Calculated properties

MnAlTeO6 in C2/c
functional: r2SCAN+U
shear modulus μ: 82.6 GPa
Young's modulus: 212 GPa
Poisson ratio: 0.29
mass density: 5.47 g/cc
modulus of hydrostatic compression: 159 GPa
A^U: 0.70